Simulation summary

When Mg diffusion along the Σ5 (001) twist grain boundary in fcc Al is calculated with r2SCAN meta-GGA (remark: this method missed its lab check), the energy of the substitutional Mg above the most stable state of Mg there is 0.00 eV, the energy of the pair of substitutional Mg and a vacancy on Al sites above the most stable state of Mg there is 0.44 eV and the energy of the Mg interstitial or interstitialcy above the most stable state of Mg there is 1.10 eV.